Calculations on an As<sub>2</sub>Co<sub>2</sub>La(1 0 1) slab in I4/mmm (11.4 Å thin film) with DFT (PBE) yield a mean nearest-neighbour (NN) spacing of 2.445 Å, a slab thickness between the outermost nuclei of 10.40 Å and a smallest interatomic separation of 2.241 Å.

With DFT (PBEsol), we obtain for a (110)-oriented film of Cu (copper) (ca. 11 Å thick, outermost copper exchanged for antimony) a mean nearest-neighbour (NN) spacing of 2.516 Å, a thickness t measured between outermost atomic centres of 10.94 Å and a nearest-neighbour separation between a substitutional atom and the host film of 2.761 Å.

With DFT (PBEsol), we obtain for a (1 1 1)-oriented surface of Fe (iron) in Fm-3m (17.7 Å thin film) (remark: doubtful) a mean nearest-neighbour (NN) spacing of 2.374 Å, a slab thickness between the outermost nuclei of 15.60 Å and a smallest interatomic separation of 2.338 Å.

With DFT (PBEsol), we obtain for a (11-20)-oriented surface of YAlO<sub>3</sub> (yttrium orthoaluminate) in R-3c (10.5 Å thin film) a mean nearest-neighbour (NN) spacing of 1.932 Å, a slab thickness between the outermost nuclei of 9.763 Å and a smallest interatomic separation of 1.817 Å.

With rev-vdW-DF2, we obtain for a 2D form of SSeSn<sub>2</sub> in Amm2 (2L) a mean nearest-neighbour (NN) spacing of 2.658 Å, a thickness t measured between outermost atomic centres of 8.653 Å and an average interlayer distance d of 5.804 Å.

With DFT (PBEsol), we obtain for the (100) surface of BaSrTiO4 in I4mm (7.9 Å film) a mean nearest-neighbour (NN) spacing of 2.099 Å, a slab thickness between the outermost nuclei of 6.341 Å and a smallest interatomic separation of 1.841 Å.

Calculations on an In<sub>3</sub>Ni<sub>2</sub>(10-10) slab in P-3m1 (3.8 Å thin film) with DFT (PBEsol) yield a mean nearest-neighbour (NN) spacing of 2.479 Å, a slab thickness between the outermost nuclei of 2.811 Å and a smallest interatomic separation of 2.392 Å.

With DFT (PBE), we obtain for a GaN<sub>2</sub>Sc(10-10) slab in R-3m (4.5 Å thin film) a mean nearest-neighbour (NN) spacing of 1.943 Å, a slab thickness between the outermost nuclei of 4.473 Å and a smallest interatomic separation of 1.769 Å.

With DFT (PBE), we obtain for a Heusler MnNi<sub>2</sub>Sn(1 1 0) slab (8.6 Å thin film) a mean nearest-neighbour (NN) spacing of 2.542 Å, a slab thickness between the outermost nuclei of 7.017 Å and a smallest interatomic separation of 2.492 Å.

With DFT (LDA), we obtain for a Pb<sub>2</sub>SeTe(11-20) slab in R-3m (4.4 Å thin film) a mean nearest-neighbour (NN) spacing of 2.841 Å, a slab thickness between the outermost nuclei of 2.289 Å and a smallest interatomic separation of 2.792 Å.

With DFT (r2SCAN), we obtain for a perovskite barium zirconium sulfide(1 0 0) slab (14.2 Å thin film) a mean nearest-neighbour (NN) spacing of 2.597 Å, a slab thickness between the outermost nuclei of 13.42 Å and a smallest interatomic separation of 2.345 Å.

Calculations on the (100) surface of SnP in I4mm (9.7 Å film) with DFT (PBE) yield a mean nearest-neighbour (NN) spacing of 2.615 Å, a slab thickness between the outermost nuclei of 7.617 Å and a smallest interatomic separation of 2.598 Å.

Calculations on a C<sub>2</sub>NTa<sub>6</sub>(11-20) slab in P312 (8.1 Å thin film) with DFT (PBE) (remark: doubtful: the cell's symmetry or starting geometry may have kept it from a lower structure) yield a mean nearest-neighbour (NN) spacing of 2.128 Å, a slab thickness between the outermost nuclei of 6.719 Å and a smallest interatomic separation of 2.049 Å.

With PBE+D3(BJ), we obtain for a sheet of HfZrS2Se2 in Cm (3 layers) a mean nearest-neighbour (NN) spacing of 2.583 Å, a thickness t measured between outermost atomic centres of 14.89 Å and an average interlayer distance d of 5.919 Å.

With DFT (PBEsol), we obtain for a CuPt-ordered GaInSb<sub>2</sub>(11-20) slab (4.5 Å thin film) a mean nearest-neighbour (NN) spacing of 2.657 Å, a slab thickness between the outermost nuclei of 3.033 Å and a smallest interatomic separation of 2.604 Å.

Calculations on a (11-20)-oriented surface of PtSb<sub>2</sub> (platinum diantimonide) in P-3m1 (5.9 Å thin film) with DFT (PBEsol) yield a mean nearest-neighbour (NN) spacing of 2.636 Å, a slab thickness between the outermost nuclei of 4.421 Å and a smallest interatomic separation of 2.610 Å.